amorphous Ga-Zn mixed oxide with a molar Ga-to-Zn ratio of 5:1, Ga atom (bonded to 4 O; 3.41 Å from the defect) at an O vacancy holding two H (charge +2; as one H on metal and a hydroxyl; the missing O was bonded to 2 Ga and 1 Zn; nearest metals Ga at 1.8 Å, Ga at 2.1 Å, Zn at 2.5 Å, Ga at 2.9 Å and Ga at 3.1 Å) | LAK on r²SCAN geometries (remark: such values missed their lab check; a learned potential made the glass; the sign means little, as η is near 1) | quadrupole coupling C_Q of ⁷¹Ga: -23.0 MHz
amorphous oxide with a metal composition of In:Ga:Zn = 2:1:1, Ga atom (bonded to 5 O; 3.81 Å from the defect) at an O vacancy with one H 3.7 Å away (charge -1; as H on metal; the missing O was bonded to 1 In, 1 Ga and 1 Zn; the metals nearest to the vacant site are In at 2.2 Å, In at 2.6 Å, Ga at 3.3 Å, Zn at 3.6 Å and Ga at 3.8 Å) | r2SCAN (remark: such values missed their lab check; a learned potential made the glass; it may ionize in a larger cell; metals trap two of the electrons, and in HSE06 such forms are almost never as stable as charge +1; includes a lasting rearrangement of the glass) | quadrupole coupling C_Q of ⁷¹Ga: 12.4 MHz | field-gradient asymmetry η: 0.47
amorphous In-Ga mixed oxide with a molar In-to-Ga ratio of 1:5, Ga atom (bonded to 4 O; 3.80 Å from the defect) at an O vacancy (charge 0; the missing O was bonded to 3 Ga; nearest metals Ga at 1.5 Å, Ga at 1.6 Å, Ga at 2.3 Å, In at 3.5 Å and Ga at 3.7 Å) | HSE06 on r²SCAN geometries (remark: such values missed their lab check; a learned potential made the glass) | quadrupole coupling C_Q of ⁷¹Ga: -27.8 MHz
Ga2O3 in the amorphous state, Ga atom (with a share of the trapped electrons; neighbours O at 1.89, 1.90 and 1.93 Å; nearest metal Ga at 2.52 Å; 4.05 Å from the defect) at an O vacancy holding one H (charge -1; as H on metal; the missing O was bonded to 3 Ga; nearest metals Ga at 2.0 Å, Ga at 2.0 Å, Ga at 2.6 Å, Ga at 2.7 Å and Ga at 3.0 Å) | r2SCAN (remark: such values missed their lab check; a learned potential made the glass; metals trap two of the electrons) | quadrupole coupling C_Q of ⁷¹Ga: -18.2 MHz | field-gradient asymmetry η: 0.60
amorphous In-Ga mixed oxide with a molar In-to-Ga ratio of 1:1, Ga atom (neighbours O at 1.86, 1.87, 2.00 and 2.03 Å; H at 1.65 Å; nearest metal In at 3.05 Å; 1.65 Å from the defect) at an O vacancy holding one H (charge +1; as H on metal; the missing O was bonded to 1 In and 2 Ga; nearest metals Ga at 1.9 Å, In at 2.2 Å, Ga at 2.4 Å, Ga at 2.9 Å and Ga at 3.5 Å) | r2SCAN (remark: such values missed their lab check; a learned potential made the glass) | quadrupole coupling C_Q of ⁷¹Ga: 19.4 MHz | field-gradient asymmetry η: 0.76
amorphous In-Ga-Zn oxide (In:Ga:Zn = 3:2:1), Ga atom (bonded to 4 O at 1.81 to 1.99 Å), defect-free, quenched sample 3 | LAK on r²SCAN geometries (remark: such values missed their lab check; a learned potential made the glass) | quadrupole coupling C_Q of ⁷¹Ga: -28.9 MHz
amorphous In-Ga-Zn oxide (In:Ga:Zn = 4:1:1), Ga atom (bonded to 4 O; 3.81 Å from the defect) at interstitial H (charge -1; as a hydroxyl; nearest metals Zn at 2.4 Å, In at 2.7 Å, In at 3.1 Å, Ga at 3.1 Å and Ga at 3.2 Å) | LAK on r²SCAN geometries (remark: such values missed their lab check; a learned potential made the glass; it may ionize in a larger cell; metals trap two of the electrons, and in HSE06 such forms are almost never as stable as charge +1; includes a lasting rearrangement of the glass) | quadrupole coupling C_Q of ⁷¹Ga: 17.7 MHz
amorphous In-Ga oxide (In:Ga = 2:1), Ga atom (bonded to 4 O at 1.83 to 1.89 Å) (the lower in coupling of 2 such), defect-free, quenched sample 3 | r²SCAN with semicore states (remark: such values missed their lab check; a learned potential made the glass) | quadrupole coupling C_Q of ⁷¹Ga: -18.0 MHz
amorphous InGaZnO4 (cooled at 270 K/ps), Ga atom (bonded to 5 O; to 4 O without the defect; 3.98 Å from the defect) at an O vacancy with one H 3.5 Å away (charge -1; as H on metal; the missing O was bonded to 1 In and 3 Zn; the metals nearest to the vacant site are In at 1.6 Å, In at 1.8 Å, Zn at 2.0 Å, Zn at 3.6 Å and In at 3.9 Å) | HSE06 on r²SCAN geometries (remark: such values missed their lab check; a learned potential made the glass; metals trap two of the electrons, and in HSE06 such forms are almost never as stable as charge +1; includes a lasting rearrangement of the glass; the sign means little, as η is near 1) | quadrupole coupling C_Q of ⁷¹Ga: 20.3 MHz
amorphous oxide with a metal composition of In:Ga:Zn = 1:4:1, Ga atom (bonded to 4 O at 1.82 to 1.89 Å) (the higher in coupling of 2 such), melt-quench model no. 6, without defects | r²SCAN with semicore states (remark: such values missed their lab check; a learned potential made the glass) | quadrupole coupling C_Q of ⁷¹Ga: -18.4 MHz
amorphous In-Ga mixed oxide with a molar In-to-Ga ratio of 1:2, Ga atom (bonded to 4 O at 1.81 to 1.91 Å) (the higher in coupling of 2 such), melt-quench model no. 4, without defects | LAK on r²SCAN geometries (remark: such values missed their lab check; a learned potential made the glass) | quadrupole coupling C_Q of ⁷¹Ga: 18.9 MHz
amorphous oxide with a metal composition of In:Ga:Zn = 2:1:2, Ga atom (neighbours O at 1.79, 1.82, 1.84 and 1.90 Å; nearest metal In at 2.83 Å; 2.52 Å from the defect) at an O vacancy (charge +2; the missing O was bonded to 2 In, 1 Ga and 1 Zn; nearest metals Zn at 2.0 Å, Ga at 2.5 Å, In at 2.6 Å, In at 2.7 Å and Ga at 2.8 Å) | HSE06 on r²SCAN geometries (remark: such values missed their lab check; a learned potential made the glass) | quadrupole coupling C_Q of ⁷¹Ga: 18.6 MHz | field-gradient asymmetry η: 0.87
amorphous oxide with a metal composition of In:Ga:Zn = 1:3:6, Ga atom (bonded to 4 O; 3.75 Å from the defect) at an O vacancy (charge 0; the missing O was bonded to 1 Ga and 3 Zn; nearest metals Ga at 1.4 Å, Zn at 1.7 Å, Zn at 1.8 Å, Zn at 2.5 Å and Zn at 3.5 Å) | LAK on r²SCAN geometries (remark: such values missed their lab check; a learned potential made the glass; the sign means little, as η is near 1) | quadrupole coupling C_Q of ⁷¹Ga: 15.7 MHz
amorphous In-Ga-Zn oxide (In:Ga:Zn = 2:3:1), Ga atom (bonded to 4 O; 2.41 Å from the defect) at an O vacancy with one H 3.0 Å away (charge -1; as H on metal; the missing O was bonded to 2 Ga and 1 Zn; the metals nearest to the vacant site are Zn at 1.8 Å, In at 2.0 Å, In at 2.5 Å, Ga at 3.3 Å and Ga at 3.5 Å) | LAK on r²SCAN geometries (remark: such values missed their lab check; a learned potential made the glass; metals trap two of the electrons, and in HSE06 such forms are almost never as stable as charge +1; includes a lasting rearrangement of the glass) | quadrupole coupling C_Q of ⁷¹Ga: -14.7 MHz
amorphous oxide with a metal composition of In:Ga:Zn = 5:1:3, Ga atom (bonded to 4 O at 1.81 to 1.85 Å), melt-quench model no. 5, without defects | LAK on r²SCAN geometries (remark: such values missed their lab check; a learned potential made the glass) | quadrupole coupling C_Q of ⁷¹Ga: -9.8 MHz
amorphous Ga-Zn mixed oxide with a molar Ga-to-Zn ratio of 1:2, Ga atom (bonded to 4 O; 3.92 Å from the defect) at an O vacancy holding one H (charge +1; as H on metal; the missing O was bonded to 1 Ga and 3 Zn; nearest metals Ga at 1.8 Å, Zn at 2.3 Å, Zn at 2.4 Å, Zn at 2.5 Å and Zn at 3.6 Å) | HSE06 on r²SCAN geometries (remark: such values missed their lab check; a learned potential made the glass) | quadrupole coupling C_Q of ⁷¹Ga: -10.1 MHz
amorphous Ga-Zn mixed oxide with a molar Ga-to-Zn ratio of 2:1, Ga atom (neighbours O at 1.84, 1.85 and 1.91 Å; H at 1.57 Å; nearest metal Zn at 2.96 Å; 1.57 Å from the defect) at interstitial H (charge -1; as H on metal; nearest metals Ga at 1.6 Å, Ga at 2.7 Å, Zn at 2.8 Å, Zn at 3.0 Å and Ga at 3.0 Å) | HSE06 on r²SCAN geometries (remark: such values missed their lab check; a learned potential made the glass; usually not the lowest form at this charge; includes a lasting rearrangement of the glass) | quadrupole coupling C_Q of ⁷¹Ga: 22.8 MHz | field-gradient asymmetry η: 0.47
amorphous Ga-Zn mixed oxide with a molar Ga-to-Zn ratio of 1:1, Ga atom (bonded to 4 O; 3.81 Å from the defect) at interstitial H (charge -1; as a hydroxyl; nearest metals Zn at 2.4 Å, Zn at 2.4 Å, Zn at 2.5 Å, Zn at 2.6 Å and Ga at 2.7 Å) | HSE06 on r²SCAN geometries (remark: such values missed their lab check; a learned potential made the glass; metals trap two of the electrons; includes a lasting rearrangement of the glass) | quadrupole coupling C_Q of ⁷¹Ga: 13.2 MHz
amorphous oxide with a metal composition of In:Ga:Zn = 3:1:2, Ga atom (bonded to 5 O; to 4 O without the defect; 3.25 Å from the defect) at an O vacancy with one H 4.0 Å away (charge -1; as H on metal; the missing O was bonded to 2 In and 2 Zn; the metals nearest to the vacant site are In at 1.3 Å, In at 1.7 Å, In at 2.8 Å, Zn at 3.8 Å and Ga at 3.8 Å) | HSE06 on r²SCAN geometries (remark: such values missed their lab check; a learned potential made the glass; metals trap two of the electrons, and in HSE06 such forms are almost never as stable as charge +1) | quadrupole coupling C_Q of ⁷¹Ga: -16.2 MHz
amorphous oxide with a metal composition of In:Ga:Zn = 5:1:6, Ga atom (with a share of the trapped electrons; neighbours O at 1.86, 1.92 and 2.08 Å; nearest metal Zn at 2.40 Å; 2.67 Å from the defect) at an O vacancy holding one H (charge -1; as H on metal; the missing O was bonded to 3 In and 1 Ga; nearest metals In at 2.2 Å, In at 2.6 Å, Ga at 2.7 Å, In at 2.8 Å and In at 3.3 Å) | LAK on r²SCAN geometries (remark: such values missed their lab check; a learned potential made the glass; it may ionize in a larger cell; metals trap two of the electrons, and in HSE06 such forms are almost never as stable as charge +1) | quadrupole coupling C_Q of ⁷¹Ga: 25.1 MHz | field-gradient asymmetry η: 0.22
amorphous Ga-Zn mixed oxide with a molar Ga-to-Zn ratio of 1:5, Ga atom (bonded to 5 O; to 4 O without the defect; 3.83 Å from the defect) at an O vacancy with one H 2.5 Å away (charge -1; as H on metal; the missing O was bonded to 1 Ga and 3 Zn; the metals nearest to the vacant site are Ga at 1.6 Å, Zn at 1.6 Å, Zn at 1.7 Å, Zn at 2.5 Å and Ga at 3.2 Å) | LAK on r²SCAN geometries (remark: such values missed their lab check; a learned potential made the glass; metals trap two of the electrons, and in HSE06 such forms are almost never as stable as charge +1; the sign means little, as η is near 1) | quadrupole coupling C_Q of ⁷¹Ga: -6.5 MHz
amorphous oxide with a metal composition of In:Ga:Zn = 1:3:2, Ga atom (bonded to 4 O; 3.96 Å from the defect) at interstitial H (charge +1; as a hydroxyl; nearest metals Zn at 2.4 Å, In at 2.5 Å, Zn at 2.6 Å, Ga at 2.8 Å and Zn at 3.5 Å) | r2SCAN (remark: such values missed their lab check; a learned potential made the glass) | quadrupole coupling C_Q of ⁷¹Ga: 15.9 MHz | field-gradient asymmetry η: 0.20